W₄Mo₃ in Fmmm, under biaxial strain of -0.5% in the (001) plane by LAK -> atomic volume 16.3 Å3/atom